HSE06 gives substitutional Re on the Al site (Re_Al) in wurtzite AlN (energetically preferred configuration in each charge state) (remark: not checked against measurements) an ε(+2/+1) − E_VBM at ΔV/V = -1.5% (hydrostatic) of 2.296 eV, an ε(+2/+1) − E_VBM at ΔV/V = +1.5% (hydrostatic) of 2.332 eV, a thermodynamic transition level ε(+2/+1) relative to the valence band maximum under -2% biaxial strain in the (001) plane of 2.516 eV, a thermodynamic transition level ε(+2/+1) relative to the valence band maximum under +2% biaxial strain in the (001) plane of 2.145 eV, a (+2/+1) charge transition level above the VBM at -1% strain under uniaxial stress along [100], most favorable defect orientation of 2.339 eV and a (+2/+1) charge transition level above the VBM at +1% strain under uniaxial stress along [100], most favorable defect orientation of 2.268 eV. HSE06 predicts that Mn at a substitutional site (Mn_Ge) in diamond-cubic Ge (energetically preferred configuration in each charge state) has an ε(-1/-2) − E_VBM at ΔV/V = -1.5% (hydrostatic) of 0.374 eV, an ε(-1/-2) − E_VBM at ΔV/V = +1.5% (hydrostatic) of 0.340 eV, a (-1/-2) transition level above the valence band maximum under -2% biaxial (001) in-plane strain, for the lowest-energy orientation of 0.374 eV, a (-1/-2) transition level above the valence band maximum under +2% biaxial (001) in-plane strain, for the lowest-energy orientation of 0.266 eV and a (-1/-2) charge transition level above the VBM at +1% strain under uniaxial stress along [110], most favorable defect orientation of 0.332 eV. HSE06 predicts that substitutional Ti on the Ga site (Ti_Ga) in wurtzite GaN (energetically preferred configuration in each charge state) (remark: not checked against measurements) has an ε(+1/0) − E_VBM at ΔV/V = -1.5% (hydrostatic) of 2.993 eV, an ε(+1/0) − E_VBM at ΔV/V = +1.5% (hydrostatic) of 2.927 eV, a thermodynamic transition level ε(+1/0) relative to the valence band maximum under -2% biaxial strain in the (001) plane of 2.972 eV, a thermodynamic transition level ε(+1/0) relative to the valence band maximum under +2% biaxial strain in the (001) plane of 2.801 eV, a (+1/0) charge transition level above the VBM at -1% strain under uniaxial stress along [100], most favorable defect orientation of 2.913 eV and a (+1/0) charge transition level above the VBM at +1% strain under uniaxial stress along [100], most favorable defect orientation of 2.912 eV. HSE06 gives the B–Si complex (B_Si–Si_N) in β-Si3N4 (energetically preferred configuration in each charge state) (remark: the supercell may bias an open shell's anisotropy; not checked against measurements) an ε(+2/+1) − E_VBM at ΔV/V = -1.5% (hydrostatic) of 1.564 eV, an ε(+2/+1) − E_VBM at ΔV/V = +1.5% (hydrostatic) of 1.487 eV, a thermodynamic transition level ε(+2/+1) relative to the valence band maximum under -2% biaxial strain in the (001) plane of 1.731 eV, a thermodynamic transition level ε(+2/+1) relative to the valence band maximum under +2% biaxial strain in the (001) plane of 1.343 eV, a (+2/+1) charge transition level above the VBM at -1% strain under uniaxial stress along [100], most favorable defect orientation of 1.657 eV and a (+2/+1) charge transition level above the VBM at +1% strain under uniaxial stress along [100], most favorable defect orientation of 1.552 eV. HSE06 predicts that Na on Mg's site next to a vacancy of O in MgO (space group Fm-3m) (in its lowest form at each charge) (remark: the supercell may bias an open shell's anisotropy; not checked against measurements) has an ε(+1/0) − E_VBM at ΔV/V = -1.5% (hydrostatic) of 3.107 eV, an ε(+1/0) − E_VBM at ΔV/V = +1.5% (hydrostatic) of 3.167 eV, a (+1/0) transition level above the valence band maximum under -2% biaxial (001) in-plane strain, for the lowest-energy orientation of 3.039 eV, a (+1/0) transition level above the valence band maximum under +2% biaxial (001) in-plane strain, for the lowest-energy orientation of 3.184 eV, a (+1/0) charge transition level above the VBM at -1% strain under uniaxial stress along [110], most favorable defect orientation of 3.095 eV and a (+1/0) charge transition level above the VBM at +1% strain under uniaxial stress along [110], most favorable defect orientation of 3.112 eV. HSE06 predicts that the P–O complex (P_Si–O_i) in 4H-SiC (energetically preferred configuration in each charge state) (remark: not checked against measurements) has an ε(+1/-1) − E_VBM at ΔV/V = -1.5% (hydrostatic) of 2.271 eV, an ε(+1/-1) − E_VBM at ΔV/V = +1.5% (hydrostatic) of 2.272 eV, a thermodynamic transition level ε(+1/-1) relative to the valence band maximum under -2% biaxial strain in the (001) plane of 2.387 eV, a thermodynamic transition level ε(+1/-1) relative to the valence band maximum under +2% biaxial strain in the (001) plane of 1.998 eV, a (+1/-1) charge transition level above the VBM at -1% strain under uniaxial stress along [100], most favorable defect orientation of 2.250 eV and a (+1/-1) charge transition level above the VBM at +1% strain under uniaxial stress along [100], most favorable defect orientation of 2.207 eV. HSE06 predicts that substitutional Hg on the Si site (Hg_Si) in zinc-blende SiGe (space group #216) (alloy with ordered site occupancies, energetically preferred defect structure taken separately for each charge) (remark: the spin is unsure; not checked against measurements) has an ε(0/-1) − E_VBM at ΔV/V = -1.5% (hydrostatic) of 0.344 eV, an ε(0/-1) − E_VBM at ΔV/V = +1.5% (hydrostatic) of 0.347 eV, a (0/-1) transition level above the valence band maximum under -2% biaxial (001) in-plane strain, for the lowest-energy orientation of 0.313 eV, a (0/-1) transition level above the valence band maximum under +2% biaxial (001) in-plane strain, for the lowest-energy orientation of 0.159 eV and a (0/-1) charge transition level above the VBM at -1% strain under uniaxial stress along [110], most favorable defect orientation of 0.256 eV. HSE06 predicts that Pb on Si's site in α-quartz SiO2 (space group P3221) (in its lowest form at each charge) (remark: the supercell may bias an open shell's anisotropy; not checked against measurements) has an ε(0/-1) − E_VBM at ΔV/V = -1.5% (hydrostatic) of 4.668 eV, an ε(0/-1) − E_VBM at ΔV/V = +1.5% (hydrostatic) of 4.574 eV, a thermodynamic transition level ε(0/-1) relative to the valence band maximum under -2% biaxial strain in the (001) plane of 4.730 eV, a (0/-1) charge transition level above the VBM at -1% strain under uniaxial stress along [100], most favorable defect orientation of 4.636 eV and a (0/-1) charge transition level above the VBM at +1% strain under uniaxial stress along [100], most favorable defect orientation of 4.567 eV. HSE06 predicts that substitutional Mn on the Ga site (Mn_Ga) in ZnGaInO4 (space group #10) (cation-ordered structure, lowest-energy configuration for each charge state) (remark: the supercell may bias an open shell's anisotropy; not checked against measurements) has an ε(0/-1) − E_VBM at ΔV/V = -1.5% (hydrostatic) of 2.955 eV, an ε(0/-1) − E_VBM at ΔV/V = +1.5% (hydrostatic) of 2.801 eV, a thermodynamic transition level ε(0/-1) relative to the valence band maximum under -2% biaxial strain in the (001) plane of 2.955 eV, a (0/-1) charge transition level above the VBM at -1% strain under uniaxial stress along [100] of 2.873 eV and a (0/-1) charge transition level above the VBM at +1% strain under uniaxial stress along [100] of 2.885 eV. HSE06 predicts that C on O's site next to C on O's site in monoclinic ZrO2 (space group P21/c) (in its lowest form at each charge) (remark: the supercell may bias an open shell's anisotropy; not checked against measurements) has an ε(+2/+1) − E_VBM at ΔV/V = -1.5% (hydrostatic) of 3.520 eV, a thermodynamic transition level ε(+2/+1) relative to the valence band maximum under -2% biaxial strain in the (001) plane of 3.574 eV, a thermodynamic transition level ε(+2/+1) relative to the valence band maximum under +2% biaxial strain in the (001) plane of 3.577 eV, a (+2/+1) charge transition level above the VBM at -1% strain under uniaxial stress along [100] of 3.566 eV and a (+2/+1) charge transition level above the VBM at +1% strain under uniaxial stress along [100] of 3.515 eV. HSE06 predicts that substitutional W on the Hf site (W_Hf) in monoclinic HfO2 (space group #14) (energetically preferred configuration in each charge state) (remark: the supercell may bias an open shell's anisotropy; not checked against measurements) has an ε(+2/+1) − E_VBM at ΔV/V = -1.5% (hydrostatic) of 2.816 eV, an ε(+2/+1) − E_VBM at ΔV/V = +1.5% (hydrostatic) of 2.813 eV, a thermodynamic transition level ε(+2/+1) relative to the valence band maximum under -2% biaxial strain in the (001) plane of 2.928 eV, a thermodynamic transition level ε(+2/+1) relative to the valence band maximum under +2% biaxial strain in the (001) plane of 2.774 eV, a (+2/+1) charge transition level above the VBM at -1% strain under uniaxial stress along [100] of 2.838 eV and a (+2/+1) charge transition level above the VBM at +1% strain under uniaxial stress along [100] of 2.765 eV. HSE06 gives B on Si's site next to interstitial H in HfSiO4 (space group I41/amd) (in its lowest form at each charge) (remark: the pair may not be bound; not checked against measurements) an ε(0/-2) − E_VBM at ΔV/V = -1.5% (hydrostatic) of 5.830 eV, an ε(0/-2) − E_VBM at ΔV/V = +1.5% (hydrostatic) of 5.705 eV, a thermodynamic transition level ε(0/-2) relative to the valence band maximum under -2% biaxial strain in the (001) plane of 5.784 eV, a thermodynamic transition level ε(0/-2) relative to the valence band maximum under +2% biaxial strain in the (001) plane of 5.739 eV, a (0/-2) charge transition level above the VBM at -1% strain under uniaxial stress along [100], most favorable defect orientation of 5.776 eV and a (0/-2) charge transition level above the VBM at +1% strain under uniaxial stress along [100], most favorable defect orientation of 5.765 eV.